According to r2SCAN, a free-standing 1.78 nm thick (110) film of Mo in Im-3m (8 atomic layers, with 7.1 F atoms/nm² adsorbed in an ordered layer on the top face, 300 K, current along [1-1-1]) (remark: not checked against measurements) has a width-normalised ballistic conductance for a chemical potential shift of -0.2 eV of 23.8 G₀/nm, a width-normalised ballistic conductance for a chemical potential shift of -0.1 eV of 24.0 G₀/nm, a width-normalised ballistic conductance for a chemical potential shift of +0.1 eV of 23.5 G₀/nm and a width-normalised ballistic conductance for a chemical potential shift of +0.2 eV of 25.0 G₀/nm. According to PBEsol on rescaled r2SCAN geometries, a free-standing 4.04 nm thick (110) film of wolfram in Im-3m (18 ML, T = 300 K, I ∥ [001]) (remark: not checked against measurements) has a width-normalised ballistic conductance for a chemical potential shift of -0.2 eV of 50.4 G₀/nm, a width-normalised ballistic conductance for a chemical potential shift of -0.1 eV of 50.4 G₀/nm, a width-normalised ballistic conductance for a chemical potential shift of +0.1 eV of 57.4 G₀/nm and a width-normalised ballistic conductance for a chemical potential shift of +0.2 eV of 61.7 G₀/nm. According to PBEsol on rescaled r2SCAN geometries, a free-standing 0.64 nm thick (0001) film of elemental ruthenium in P6₃/mmc (3 ML, T = 300 K, I ∥ [11-20]) (remark: not checked against measurements) has a conductance per unit width in the ballistic limit of 13.6 G₀/nm, a specific ballistic conductance Gb/A of 1.66 ×10¹⁵ S/m², a (G_bal/A)/(G_bal/A)_bulk of 1.13 and a conductivity ratio σ/σ_bulk assuming equal, constant relaxation times of 0.974. At the RPBE on rescaled PBEsol geometries level, a free-standing 0.69 nm thick (110) film of Pt in Fm-3m (5 atomic layers, 300 K, current along [001]) (remark: not checked against measurements) shows a conductance per unit width in the ballistic limit of 16.1 G₀/nm, a specific ballistic conductance Gb/A of 1.77 ×10¹⁵ S/m², a (G_bal/A)/(G_bal/A)_bulk of 0.861 and a conductivity ratio σ/σ_bulk assuming equal, constant relaxation times of 0.645. According to PBEsol on rescaled r2SCAN geometries, a free-standing 0.81 nm thick (111) film of rhodium monosilicide in P2₁3 (12-atomic-layer slab, asymmetrically terminated, top ending in Rh and truncated 0.81 Å above the next Si layer, 300 K, J ∥ [10-1]) (remark: not checked against measurements; very sensitive to the Fermi level) has a width-normalised ballistic conductance for a chemical potential shift of -0.2 eV of 2.76 G₀/nm, a width-normalised ballistic conductance for a chemical potential shift of -0.1 eV of 3.78 G₀/nm, a width-normalised ballistic conductance for a chemical potential shift of +0.1 eV of 1.14 G₀/nm and a width-normalised ballistic conductance for a chemical potential shift of +0.2 eV of 0.110 G₀/nm. According to r2SCAN, a free-standing 0.67 nm thick (010) film of nickel monosilicide in Pnma (4 ML, T = 300 K, I ∥ [100]) (remark: not checked against measurements) has a width-normalised ballistic conductance for a chemical potential shift of -0.2 eV of 5.36 G₀/nm, a width-normalised ballistic conductance for a chemical potential shift of -0.1 eV of 5.75 G₀/nm, a width-normalised ballistic conductance for a chemical potential shift of +0.1 eV of 5.44 G₀/nm and a width-normalised ballistic conductance for a chemical potential shift of +0.2 eV of 4.86 G₀/nm. According to r2SCAN, a free-standing 0.67 nm thick (111) film of iridium in Fm-3m (slab of 3 atomic layers, ordered H adlayer (7.8 atoms/nm²) on the top surface, 300 K, transport along [1-21]) (remark: not checked against measurements) has a conductance per unit width in the ballistic limit of 13.6 G₀/nm, a specific ballistic conductance Gb/A of 1.58 ×10¹⁵ S/m², a (G_bal/A)/(G_bal/A)_bulk of 0.794, a conductivity ratio σ/σ_bulk assuming equal, constant relaxation times of 0.645 and a ballistic conductance normalised by that of the bare film for the same transport direction of 0.772. At the RPBE on rescaled r2SCAN geometries level, a free-standing 3.03 nm thick (111) film of IrAl in Pm-3m (35-atomic-layer slab, Al termination on both surfaces, 300 K, current ∥ [10-1]) (remark: not checked against measurements) shows a width-normalised ballistic conductance for a chemical potential shift of -0.2 eV of 14.1 G₀/nm, a width-normalised ballistic conductance for a chemical potential shift of -0.1 eV of 12.2 G₀/nm, a width-normalised ballistic conductance for a chemical potential shift of +0.1 eV of 11.7 G₀/nm and a width-normalised ballistic conductance for a chemical potential shift of +0.2 eV of 12.4 G₀/nm. At the RPBE on rescaled r2SCAN geometries level, a free-standing 1.02 nm thick (001) film of TiAl in P4/mmm (indices of the four-atom cell, 5 atomic layers, both faces Al-terminated, 300 K, current along [1-10]) (remark: not checked against measurements) shows a width-normalised ballistic conductance for a chemical potential shift of -0.2 eV of 10.9 G₀/nm, a width-normalised ballistic conductance for a chemical potential shift of -0.1 eV of 10.8 G₀/nm, a width-normalised ballistic conductance for a chemical potential shift of +0.1 eV of 5.93 G₀/nm and a width-normalised ballistic conductance for a chemical potential shift of +0.2 eV of 4.17 G₀/nm. At the r2SCAN level, a free-standing 1.86 nm thick (111) film of Cu in Fm-3m (9 atomic layers, with 9 F atoms/nm² adsorbed in an ordered layer on the top face, 300 K, current along [1-21]) (remark: not checked against measurements) shows a width-normalised ballistic conductance for a chemical potential shift of -0.2 eV of 23.8 G₀/nm, a width-normalised ballistic conductance for a chemical potential shift of -0.1 eV of 24.1 G₀/nm, a width-normalised ballistic conductance for a chemical potential shift of +0.1 eV of 22.6 G₀/nm and a width-normalised ballistic conductance for a chemical potential shift of +0.2 eV of 22.3 G₀/nm. At the PBEsol on rescaled r2SCAN geometries level, a free-standing 2.32 nm thick (110) film of ruthenium monoaluminide in Pm-3m (11 ML, T = 300 K, I ∥ [001]) (remark: not checked against measurements; functionals differ widely on its moments) shows a conductance per unit width in the ballistic limit of 35.1 G₀/nm, a specific ballistic conductance Gb/A of 1.18 ×10¹⁵ S/m², a (G_bal/A)/(G_bal/A)_bulk of 0.918 and a conductivity ratio σ/σ_bulk assuming equal, constant relaxation times of 0.773. According to RPBE on rescaled r2SCAN geometries, a free-standing 1.14 nm thick (100) film of Rh in Fm-3m (6 atomic layers, with 6.9 F atoms/nm² adsorbed in an ordered layer on the top face, 300 K, current along [001]) (remark: not checked against measurements) has a conductance per unit width in the ballistic limit of 20.6 G₀/nm, a specific ballistic conductance Gb/A of 1.38 ×10¹⁵ S/m², a (G_bal/A)/(G_bal/A)_bulk of 0.593, a conductivity ratio σ/σ_bulk assuming equal, constant relaxation times of 0.374 and a ballistic conductance normalised by that of the bare film for the same transport direction of 0.750. At the RPBE on rescaled PBEsol geometries level, a free-standing 0.8 nm thick (110) film of CoAl in Pm-3m (4 atomic layers, with 8.9 N atoms/nm² adsorbed in an ordered layer on the top face, 300 K, current along [001]) (remark: not checked against measurements) shows a width-normalised ballistic conductance for a chemical potential shift of -0.2 eV of 7.27 G₀/nm, a width-normalised ballistic conductance for a chemical potential shift of -0.1 eV of 4.53 G₀/nm, a width-normalised ballistic conductance for a chemical potential shift of +0.1 eV of 5.37 G₀/nm and a width-normalised ballistic conductance for a chemical potential shift of +0.2 eV of 5.39 G₀/nm. At the RPBE on rescaled r2SCAN geometries level, a free-standing 0.43 nm thick (0001) film of tungsten monocarbide in P-6m2 (3-atomic-layer slab, W termination on both surfaces, 300 K, current ∥ [11-20]) (remark: not checked against measurements; very sensitive to the Fermi level) shows a width-normalised ballistic conductance for a chemical potential shift of -0.2 eV of 2.98 G₀/nm, a width-normalised ballistic conductance for a chemical potential shift of -0.1 eV of 2.87 G₀/nm, a width-normalised ballistic conductance for a chemical potential shift of +0.1 eV of 4.46 G₀/nm and a width-normalised ballistic conductance for a chemical potential shift of +0.2 eV of 6.09 G₀/nm. According to PBEsol on rescaled r2SCAN geometries, a free-standing 1.84 nm thick (111) film of cobalt disilicide in Fm-3m (18-atomic-layer slab, both surfaces Si-terminated, unrelaxed spacing of 0.77 Å to the subsurface Co layer, T = 300 K, transport along [1-21]) (remark: not checked against measurements) has a conductance per unit width in the ballistic limit of 19.3 G₀/nm, a specific ballistic conductance Gb/A of 0.811 ×10¹⁵ S/m², a (G_bal/A)/(G_bal/A)_bulk of 0.990 and a conductivity ratio σ/σ_bulk assuming equal, constant relaxation times of 0.752. According to RPBE on rescaled r2SCAN geometries, a free-standing 0.98 nm thick (100) film of PtAl in P2₁3 (thickness: 8 atomic layers, termination on both faces: Al/Pt cut 0.92 Å above the next Al/Pt layer, temperature: 300 K, current direction: less conductive in-plane <100>) (remark: not checked against measurements) has a conductance per unit width in the ballistic limit of 5.23 G₀/nm, a specific ballistic conductance Gb/A of 0.410 ×10¹⁵ S/m², a (G_bal/A)/(G_bal/A)_bulk of 1.77 and a conductivity ratio σ/σ_bulk assuming equal, constant relaxation times of 1.65. According to PBEsol + non-self-consistent spin-orbit coupling on rescaled r2SCAN geometries, a free-standing 0.59 nm thick (101) film of tungsten silicide in I4/mmm (6-atomic-layer slab, both surfaces Si-terminated, unrelaxed spacing of 0.99 Å to the subsurface W layer, T = 300 K, transport along [1-1-1]) (remark: not checked against measurements) has a conductance per unit width in the ballistic limit of 5.31 G₀/nm, a specific ballistic conductance Gb/A of 0.693 ×10¹⁵ S/m², a (G_bal/A)/(G_bal/A)_bulk of 4.23 and a conductivity ratio σ/σ_bulk assuming equal, constant relaxation times of 1.92. According to RPBE on rescaled r2SCAN geometries, a free-standing 3.02 nm thick (0001) film of MoP in P-6m2 (19 atomic layers, both faces Mo-terminated, 300 K, current along [1-100]) (remark: not checked against measurements) has a conductance per unit width in the ballistic limit of 23.6 G₀/nm, a specific ballistic conductance Gb/A of 0.602 ×10¹⁵ S/m², a (G_bal/A)/(G_bal/A)_bulk of 1.01 and a conductivity ratio σ/σ_bulk assuming equal, constant relaxation times of 0.701. According to RPBE on rescaled r2SCAN geometries, a free-standing 1.89 nm thick (111) film of Al3Sc in Pm-3m (8 atomic layers, 300 K, current along [10-1]) (remark: not checked against measurements) has a width-normalised ballistic conductance for a chemical potential shift of -0.2 eV of 11.3 G₀/nm, a width-normalised ballistic conductance for a chemical potential shift of -0.1 eV of 10.9 G₀/nm, a width-normalised ballistic conductance for a chemical potential shift of +0.1 eV of 8.57 G₀/nm and a width-normalised ballistic conductance for a chemical potential shift of +0.2 eV of 9.03 G₀/nm. At the RPBE on rescaled r2SCAN geometries level, a free-standing 0.69 nm thick (111) film of aluminium in Fm-3m (slab of 3 atomic layers, ordered H adlayer (7.3 atoms/nm²) on the top surface, 300 K, transport along [1-21]) (remark: not checked against measurements) shows a conductance per unit width in the ballistic limit of 7.80 G₀/nm, a specific ballistic conductance Gb/A of 0.859 ×10¹⁵ S/m², a (G_bal/A)/(G_bal/A)_bulk of 0.580, a conductivity ratio σ/σ_bulk assuming equal, constant relaxation times of 0.363 and a ballistic conductance normalised by that of the bare film for the same transport direction of 0.717. At the PBEsol + non-self-consistent spin-orbit coupling on rescaled r2SCAN geometries level, a free-standing 0.69 nm thick (11-20) film of osmium in P6₃/mmc (5 ML, T = 300 K, I ∥ [1-100]) (remark: not checked against measurements) shows a conductance per unit width in the ballistic limit of 6.06 G₀/nm, a specific ballistic conductance Gb/A of 0.688 ×10¹⁵ S/m², a (G_bal/A)/(G_bal/A)_bulk of 0.630 and a conductivity ratio σ/σ_bulk assuming equal, constant relaxation times of 0.186. At the RPBE on rescaled r2SCAN geometries level, a free-standing 1.74 nm thick (110) film of metallic silver in Fm-3m (12 ML, T = 300 K, I ∥ [1-10]) (remark: not checked against measurements) shows a conductance per unit width in the ballistic limit of 19.9 G₀/nm, a specific ballistic conductance Gb/A of 0.865 ×10¹⁵ S/m², a (G_bal/A)/(G_bal/A)_bulk of 0.999 and a conductivity ratio σ/σ_bulk assuming equal, constant relaxation times of 0.952. According to r2SCAN, a free-standing 1.47 nm thick (110) film of rhodium aluminide in Pm-3m (7 ML, T = 300 K, I ∥ [1-10]) (remark: not checked against measurements) has a conductance per unit width in the ballistic limit of 6.67 G₀/nm, a specific ballistic conductance Gb/A of 0.351 ×10¹⁵ S/m², a (G_bal/A)/(G_bal/A)_bulk of 0.853 and a conductivity ratio σ/σ_bulk assuming equal, constant relaxation times of 0.798. At the RPBE on rescaled r2SCAN geometries level, a free-standing 0.19 nm thick (100) film of Mo₃Al in Pm-3n (1 atomic layer, both faces Al/Mo-terminated, 300 K, current along the less conductive in-plane <100> axis) (remark: not checked against measurements; functionals differ widely on its moments; very sensitive to the Fermi level) shows a conductance per unit width in the ballistic limit of 1.82 G₀/nm, a specific ballistic conductance Gb/A of 0.754 ×10¹⁵ S/m², a (G_bal/A)/(G_bal/A)_bulk of 1.34, a conductivity ratio σ/σ_bulk assuming equal, constant relaxation times of 1.36 and a percentage of ballistic conductance from the spin channel that dominates transport of 50 %. According to RPBE on rescaled r2SCAN geometries, a free-standing 0.61 nm thick (110) film of nickel monoaluminide in Pm-3m (slab of 3 atomic layers, ordered Cl adlayer (8.6 atoms/nm²) on the top surface, 300 K, transport along [1-10]) (remark: not checked against measurements; the adsorbed atoms are so close that they probably repel and overlap) has a conductance per unit width in the ballistic limit of 4.94 G₀/nm, a specific ballistic conductance Gb/A of 0.620 ×10¹⁵ S/m², a (G_bal/A)/(G_bal/A)_bulk of 0.621, a conductivity ratio σ/σ_bulk assuming equal, constant relaxation times of 0.377 and a ballistic conductance normalised by that of the bare film for the same transport direction of 0.704. According to PBEsol + non-self-consistent spin-orbit coupling on rescaled r2SCAN geometries, a free-standing 1.83 nm thick (100) film of zirconium(III) nitride in Fm-3m (8 ML, T = 300 K, I ∥ [001]) (remark: not checked against measurements) has a width-normalised ballistic conductance for a chemical potential shift of -0.2 eV of 21.3 G₀/nm, a width-normalised ballistic conductance for a chemical potential shift of -0.1 eV of 21.8 G₀/nm, a width-normalised ballistic conductance for a chemical potential shift of +0.1 eV of 22.4 G₀/nm and a width-normalised ballistic conductance for a chemical potential shift of +0.2 eV of 23.6 G₀/nm. According to RPBE on rescaled r2SCAN geometries, a free-standing 1.24 nm thick (111) film of NiSi2 in Fm-3m (12 atomic layers, both faces Si-terminated and cut 0.78 Å above the next Ni layer, with 8 Cl atoms/nm² adsorbed in an ordered layer on the top face, 300 K, current along [10-1]) (remark: not checked against measurements) has a width-normalised ballistic conductance for a chemical potential shift of -0.2 eV of 8.09 G₀/nm, a width-normalised ballistic conductance for a chemical potential shift of -0.1 eV of 7.37 G₀/nm, a width-normalised ballistic conductance for a chemical potential shift of +0.1 eV of 8.44 G₀/nm and a width-normalised ballistic conductance for a chemical potential shift of +0.2 eV of 8.88 G₀/nm. According to PBEsol on rescaled r2SCAN geometries, a free-standing 0.52 nm thick (100) film of niobium monoarsenide in I4₁md (3 ML, T = 300 K, I ∥ [001]) (remark: not checked against measurements) has a width-normalised ballistic conductance for a chemical potential shift of -0.2 eV of 1.57 G₀/nm, a width-normalised ballistic conductance for a chemical potential shift of -0.1 eV of 1.80 G₀/nm, a width-normalised ballistic conductance for a chemical potential shift of +0.1 eV of 1.48 G₀/nm and a width-normalised ballistic conductance for a chemical potential shift of +0.2 eV of 1.55 G₀/nm. At the RPBE on rescaled PBEsol geometries level, a free-standing 1 nm thick (111) film of cobalt metal in Fm-3m (5 ML, T = 300 K, I ∥ [1-21]) (remark: not checked against measurements; a lower magnetic state may have been missed) shows a width-normalised ballistic conductance for a chemical potential shift of -0.2 eV of 14.7 G₀/nm, a width-normalised ballistic conductance for a chemical potential shift of -0.1 eV of 14.5 G₀/nm, a width-normalised ballistic conductance for a chemical potential shift of +0.1 eV of 16.7 G₀/nm and a width-normalised ballistic conductance for a chemical potential shift of +0.2 eV of 15.9 G₀/nm. At the PBEsol on rescaled r2SCAN geometries level, a free-standing 0.78 nm thick (001) film of moly disilicide in I4/mmm (6-atomic-layer slab, both surfaces Si-terminated, unrelaxed spacing of 1.29 Å to the subsurface Mo layer, T = 300 K, transport along [110]) (remark: not checked against measurements; very sensitive to the Fermi level) shows a conductance per unit width in the ballistic limit of 4.15 G₀/nm, a specific ballistic conductance Gb/A of 0.412 ×10¹⁵ S/m², a (G_bal/A)/(G_bal/A)_bulk of 3.39 and a conductivity ratio σ/σ_bulk assuming equal, constant relaxation times of 2.62. According to r2SCAN, a free-standing 1.84 nm thick (110) film of copper dialuminide in I4/mcm (atomic layers: 17, termination: Al on both faces, as-cut spacing to next Al layer: 1.35 Å, temperature: 300 K, transport direction: [001]) (remark: not checked against measurements) has a conductance per unit width in the ballistic limit of 19.5 G₀/nm, a specific ballistic conductance Gb/A of 0.822 ×10¹⁵ S/m², a (G_bal/A)/(G_bal/A)_bulk of 0.737 and a conductivity ratio σ/σ_bulk assuming equal, constant relaxation times of 0.565. According to r2SCAN, a free-standing 2.98 nm thick (100) film of elemental tantalum in Im-3m (18 ML, T = 300 K, I ∥ [001]) (remark: not checked against measurements) has a width-normalised ballistic conductance for a chemical potential shift of -0.2 eV of 61.7 G₀/nm, a width-normalised ballistic conductance for a chemical potential shift of -0.1 eV of 56.8 G₀/nm, a width-normalised ballistic conductance for a chemical potential shift of +0.1 eV of 47.6 G₀/nm and a width-normalised ballistic conductance for a chemical potential shift of +0.2 eV of 43.8 G₀/nm.